Computed values

r²SCAN+U+rVV10 predicts that RbMoBr6 [C2/c] has an electron density-of-states effective mass of 0.48 mₑ, a 300 K effective density of conduction-band states N<sub>C</sub> of 8.4e+18 per cm³, an energy offset of the next same-spin conduction band of 0.00 eV, an exchange splitting between the conduction band minima of the two spin channels of 1.57 eV, a hole effective mass of 1.2 mₑ and a m<sub>dh</sub>* of 3.0 mₑ.
DFT-r2SCAN predicts that monoclinic Bi<sub>10</sub>O<sub>24</sub>Se<sub>3</sub> [C2] has an electron density-of-states effective mass of 1.0 mₑ, a 300 K effective density of conduction-band states N<sub>C</sub> of 2.7e+19 per cm³, a CB1–CB2 separation of 0.18 eV, a hole effective mass of 5.8 mₑ, a m<sub>dh</sub>* of 10 mₑ and an effective density of states for holes at T = 300 K of 8.2e+20 per cm³.
r²SCAN+rVV10 gives rhombohedral NpPu<sub>3</sub>Rb<sub>4</sub>Te<sub>8</sub> [R-3m] an electron density-of-states effective mass of 14 mₑ, a 300 K effective density of conduction-band states N<sub>C</sub> of 1.4e+21 per cm³, an energy offset of the next same-spin conduction band of 0.00 eV, an exchange splitting between the conduction band minima of the two spin channels of 1.09 eV, a hole effective mass of 1.2 mₑ and a m<sub>dh</sub>* of 0.94 mₑ.
DFT-r2SCAN predicts that cubic O<sub>6</sub>Ra<sub>2</sub>ScTa [Fm-3m] has an electron density-of-states effective mass of 3.3 mₑ, a 300 K effective density of conduction-band states N<sub>C</sub> of 1.5e+20 per cm³, a CB1–CB2 separation of 0.00 eV, a hole effective mass of 2.4 mₑ, a m<sub>dh</sub>* of 11 mₑ and an effective density of states for holes at T = 300 K of 8.8e+20 per cm³.